First-principles data

| Formula | Space group | System | Theory | Remark | Result |
|---|---|---|---|---|---|
| TaPtSe4 | P2/m | at 2 GPa | vdW-DF | - | DOS within ~0.2 eV of EF 0.587 states/eV per atom |
| 1T-RhTe2 | P-3m1 | - | DFT-LDA | - | DOS within ~0.2 eV of EF 0.522 states/eV per atom; average electron speed at the Fermi level 6.618 10⁵ m/s |
| WReS3Se | - | sheet | DFT (PBE) | - | DOS within ~0.2 eV of EF 0.525 states/eV per atom |
| LaRuSi | P4/nmm | -4.5% biaxial strain in the (001) plane | r2SCAN meta-GGA | - | DOS within ~0.2 eV of EF 0.835 states/eV per atom; strain energy 65.45 meV/atom; average in-plane normal stress (+ tensile, − compressive) -9.629 GPa |
| Ga2NP | P-6m2, No. 187 | - | rev-vdW-DF2 | doubtful | DOS within ~0.2 eV of EF 0.088 states/eV per atom |
| alpha-Mg | - | - | r2SCAN meta-GGA | - | DOS within ~0.2 eV of EF 0.335 states/eV per atom; structural energy difference relative to the R-3m form -4.91 meV/atom |
| 1T-TaSe2 | P-3m1 | - | optB88-vdW | - | DOS within ~0.2 eV of EF 0.550 states/eV per atom; average electron speed at the Fermi level 4.926 10⁵ m/s |
| ZnAl2CGe | P3m1 | - | DFT (PBE) | - | DOS within ~0.2 eV of EF 0.410 states/eV per atom |
| Sc2YN3 | I4/mmm, No. 139 | biaxial ε∥ = -0.75%, (110) plane | AM05 | - | DOS within ~0.2 eV of EF 0.028 states/eV per atom; strain energy 1.937 meV/atom; average in-plane normal stress (+ tensile, − compressive) -3.412 GPa |
| HfSnS3Se | Cm | - | PBE+D3(BJ) | doubtful | DOS within ~0.2 eV of EF 0.104 states/eV per atom |
| Ti2ZrN3 | I4/mmm, No. 139 | - | DFT-LDA | - | DOS within ~0.2 eV of EF 0.369 states/eV per atom |
| NiAs-type VS | - | - | DFT (PBE) | - | DOS within ~0.2 eV of EF 0.780 states/eV per atom; average electron speed at the Fermi level 3.428 10⁵ m/s |